Simulation summary

With rev-vdW-DF2, we obtain for Ru(CH₂C(CH)CH₂) adsorbed on Al-terminated RuAl(100) a minimum adsorbate–surface Ru–Al distance of 2.49 Å, a shortest bond between an Ru atom of the adsorbate and an Ru atom of the surface of 2.91 Å, a minimum adsorbate–surface C–Al distance of 2.10 Å, an intra-adsorbate Ru–C bond length of 2.03 Å and a length of the longest C-C bond within the adsorbed species of 1.47 Å.